DFT results

We ran MACE-MPA-0 (machine-learned potential) on Al3Ta2Hf3 (P63/mcm, #193) (remark: without LO-TO splitting) and found that its highest phonon wavenumber at q = 0 (without LO–TO splitting) is 295 cm^-1.

We ran GGA-PBEsol on Ba3B2P4 (P212121, #19) (remark: without LO-TO splitting) and found that its highest phonon wavenumber at q = 0 (without LO–TO splitting) is 1162 cm^-1.

We ran WC on α-cobalt metal (P63/mmc, #194) (remark: without LO-TO splitting) and found that its highest phonon wavenumber at q = 0 (without LO–TO splitting) is 243 cm^-1.

We ran PET-OMat-S+D3(BJ) (machine-learned potential) on ordered ZnCl1.5Br0.5 (P3m1, #156) (remark: without LO-TO splitting) and found that its highest phonon wavenumber at q = 0 (without LO–TO splitting) is 268 cm^-1.